- rhombohedral HfTiN2 in R-3m, No. 166, Se on the N site (Se_N), site fraction 1/14: r2SCAN meta-GGA near-Fermi-level density of states (DOS, window half-width ≈ 0.4 eV) 0.410 states/eV per atom
- orthorhombic CoGa2 in Fddd, No. 70: r2SCAN meta-GGA near-Fermi-level density of states (DOS, window half-width ≈ 0.4 eV) 0.579 states/eV per atom
- tetragonal Mg2YPd5 in I4/mmm, No. 139, Cd on the Mg site (Cd_Mg), site fraction 1/8: r2SCAN meta-GGA near-Fermi-level density of states (DOS, window half-width ≈ 0.4 eV) 0.321 states/eV per atom
- cubic MnFeSi2 in Fm-3m, No. 225, Sb on the Si site (Sb_Si), site fraction 1/16: WC near-Fermi-level density of states (DOS, window half-width ≈ 0.4 eV) 0.747 states/eV per atom
- L12 Fe3Al in Pm-3m, Pd substituting for Fe, 4.17% Pd: r2SCAN meta-GGA near-Fermi-level density of states (DOS, window half-width ≈ 0.4 eV) 0.472 states/eV per atom, spin polarisation in the vicinity of the Fermi level -43.90 %, net magnetic moment of the simulation cell (spin only) 55.93 μB, largest on-site spin moment 2.607 μB
- rhombohedral Ti2WC2 in R3m, No. 160, Mo on the W site (Mo_W), 14.3% Mo substitution: HISS near-Fermi-level density of states (DOS, window half-width ≈ 0.4 eV) 0.178 states/eV per atom
- tetragonal Pd4Zn2GaSn in P4/mmm, No. 123, Cd on the Zn site (Cd_Zn) (14-fold site), site fraction 1/8: DFT (PBEsol) near-Fermi-level density of states (DOS, window half-width ≈ 0.4 eV) 0.378 states/eV per atom
- tetragonal Ni3Si in I4/mmm, No. 139, neutral Si vacancy (V_Si), supercell size: 32 atoms: HISS near-Fermi-level density of states (DOS, window half-width ≈ 0.4 eV) 0.474 states/eV per atom
- orthorhombic LaMn2SiN in Cmcm, No. 63, Bi on the Mn site (Bi_Mn), site fraction 1/12: HSE06 hybrid DFT (remark: not the ground state) near-Fermi-level density of states (DOS, window half-width ≈ 0.4 eV) 0.303 states/eV per atom, spin polarisation in the vicinity of the Fermi level 7.03 %, net magnetic moment of the simulation cell (spin only) 34.42 μB, largest on-site spin moment 3.429 μB
- orthorhombic ScNiPt4 in Cmmm, No. 65: vdW-DF-cx near-Fermi-level density of states (DOS, window half-width ≈ 0.4 eV) 0.832 states/eV per atom
- tetragonal TaW2Mo3 in P4/mmm, No. 123, Sn on the Ta site (Sn_Ta), site fraction 1/4: r2SCAN-L near-Fermi-level density of states (DOS, window half-width ≈ 0.4 eV) 0.551 states/eV per atom
- LaSc3Zn4 in P4/mmm, neutral La interstitial, 32-atom cell: HSE06 hybrid DFT near-Fermi-level density of states (DOS, window half-width ≈ 0.4 eV) 0.601 states/eV per atom
- hexagonal CaY2Ag6 in P6/mmm, No. 191, neutral antisite Y on the Ag sublattice (Y_Ag), supercell size: 27 atoms: vdW-DF-cx near-Fermi-level density of states (DOS, window half-width ≈ 0.4 eV) 0.652 states/eV per atom
- cubic MgNbRuNi in F-43m, No. 216: DFT (PBEsol) near-Fermi-level density of states (DOS, window half-width ≈ 0.4 eV) 0.757 states/eV per atom
- monoclinic RhPt8Pd2 in C2/m, No. 12: optPBE-vdW near-Fermi-level density of states (DOS, window half-width ≈ 0.4 eV) 1.576 states/eV per atom
- trigonal TaNbN2 in P3m1, No. 156: HISS near-Fermi-level density of states (DOS, window half-width ≈ 0.4 eV) 0.118 states/eV per atom
- trigonal Ti6Sn2O in P-3m1, No. 164, neutral Sn self-interstitial (Sn_i), supercell size: 27 atoms: r2SCAN-L near-Fermi-level density of states (DOS, window half-width ≈ 0.4 eV) 0.865 states/eV per atom
- cubic double perovskite Ba2CaReO6: vdW-DF-cx near-Fermi-level density of states (DOS, window half-width ≈ 0.4 eV) 0.462 states/eV per atom
- Ba2CuGa7 in C222, Sn substituting for Ga (site 1 of 5), 1 in 21: r2SCAN+SOC near-Fermi-level density of states (DOS, window half-width ≈ 0.4 eV) 0.321 states/eV per atom
- orthorhombic MnCoAl12 in Amm2, No. 38: r2SCAN+rVV10 near-Fermi-level density of states (DOS, window half-width ≈ 0.4 eV) 0.320 states/eV per atom
- B11 TiAg in P4/nmm, No. 129, Ta on the Ti site (Ta_Ti), site fraction 1/16: r2SCAN+SOC near-Fermi-level density of states (DOS, window half-width ≈ 0.4 eV) 0.579 states/eV per atom
- SrScAs in I4/mmm, Na substituting for Sr, 1 in 10: vdW-DF3-opt2 near-Fermi-level density of states (DOS, window half-width ≈ 0.4 eV) 1.016 states/eV per atom
- monoclinic Hf2TiN3 in P21/m, No. 11, S on the N site (S_N) (next to 5 Hf and 1 Ti), site fraction 1/12: r2SCAN meta-GGA near-Fermi-level density of states (DOS, window half-width ≈ 0.4 eV) 0.350 states/eV per atom
- Cr2WMoC4 in Pmm2, Co substituting for Cr (site 2 of 2), 1 in 8: r2SCAN meta-GGA near-Fermi-level density of states (DOS, window half-width ≈ 0.4 eV) 0.321 states/eV per atom